First-principles data

the sodium magnesium nickel oxide Na4MgNi3O8 [R-3m, #166] was studied in r2SCAN (remark: the magnetic order is undecided), where its net spin moment equals 0.1 Bohr magnetons per atom.
ordered TlBr0.5Cl0.5 [Amm2, #38] was studied in r2SCAN+rVV10, where its net spin moment equals 0.0 Bohr magnetons per atom.
the Tm-Yb-Mg compound Tm2YbMg [Fm-3m, #225] was studied in PBE (remark: 4f moments left out), where its net spin moment equals 0.0 Bohr magnetons per atom.
Within r2SCAN+D4, monogermane [I41/a, #88] is found to have a net spin moment of 0.0 Bohr magnetons per atom.